(101)-oriented alpha-cristobalite SiO₂ with 4.9 Q3 Si-OH surface sites per nm², band of the bend of HfH bonded to two Cl and two O (mixed with the motion of the slab's own bonds; Si-O stretch of OH bonded to Hf and Si; one mode per cell) at the reacting site after the step O-HfCl3* + H2 → O-HfHCl2* + HCl (earlier: HfCl4 binds at O-H and loses Cl as HCl), 1.6 nm² cell
functional: r²SCAN+rVV10
remark: not checked against measurements; the product may have lower forms; less sure, as it couples to atoms that were held
infrared intensity (per cell, field normal to the surface): 110 km/mol